Crystal	Space group	Theory	Remark	−ΔE$_{rxn}$ with solid Ni [eV per Ni atom]
Ti$_8$C$_5$	R-3m, #166	r2SCAN meta-GGA	the crystal is unstable	1.53